Computed values

Within PBE+U, the (100) surface of Sr2HfTiO6 [I4/m] (11.3 Å film) is found to have an ionization potential (IP) of 5.82 eV.
Within DFT-PBE, the (010) surface of intermetallic AuIn2Sn2 [Fmm2, No. 42] (t_film = 7.3 Å) is found to have a D(E) averaged from about 0.2 eV below to about 0.2 eV above E_F of 0.457 states/eV per atom.
Within DFT-r2SCAN, the (11-20) surface of ordered MgS0.25Se0.75 [P-6m2, No. 187] (t_film = 4.5 Å) is found to have a calculated smallest valence-to-conduction band gap at the same k-point of 3.229 eV.
Within HSE06@PBE, ordered In0.5Al0.5N [R3m, No. 160] is found to have a calculated widest DOS gap near the Fermi level E_F of 1.812 eV and a calculated ε(lowest unoccupied) − ε(highest occupied) of 1.812 eV. In experiments on In0.5Al0.5N (alloy, wurtzite, P63mc), the optical gap is 2.56 eV (film, sputtered on sapphire, degenerate n-type 10^20-10^21 cm-3, Burstein-Moss shifted).
A neutral S-on-Ta antisite in a sheet of TaS2 (36-atom cell, Ta-rich) was studied in SevenNet-l3i5 (machine-learned potential), where its defect formation enthalpy ΔH_f equals 6.19 eV.
The (110) surface of TiWGe2Si2 [F222, No. 22] (t_film = 6.2 Å) was studied in DFT-PBEsol, where its E_surf equals 2.15 J/m².
A neutral sulfur vacancy defect (site 3 of 3) in sodium copper sulfide Na2Cu4S3 [C2/m, No. 12] (pure-element reservoirs, 36-atom supercell) was studied in vdW-DF-cx (remark: doubtful: it includes the strain energy of another functional's geometry), where its defect formation enthalpy ΔH_f equals 2.91 eV.
the scandium gallium nitride Sc5GaN6 [P2/m, No. 10] was studied in DFT-HSE06, where its calculated bandgap energy equals 1.37 eV.